Simulation summary

Task: estimate the r2SCAN+rVV10 result for Fm$\bar{3}$m VN (100)/P$\bar{3}$m1 PdTe$_2$ (0001).
Answer: work of separation 0.86 J/m², shortest distance across 2.84 Å and contact potential -1.20 eV

Task: estimate the r2SCAN+rVV10 result for Au (111)/Ta$_2$C (0001) (anti-CdI2 type).
Answer: work of separation 4.22 J/m², contact angle 0 degrees and spacing 2.18 Å

Task: estimate the r2SCAN+rVV10 result for P4$_2$/mnm GeO$_2$ (100)/P$\bar{4}$2$_1$m BaSe$_3$ (100).
Answer: work of separation 0.69 J/m², shortest distance across 2.60 Å and interface dipole 1.20 eV

Q: What does r2SCAN+rVV10 give for R$\bar{3}$m KErTe$_2$ (10$\bar{1}$1)/P$\bar{3}$m1 BaMg$_2$P$_2$ (10$\bar{1}$1)?
A: The work of separation is 0.43 J/m², the shortest distance across is 2.88 Å and the interface dipole is -0.64 eV.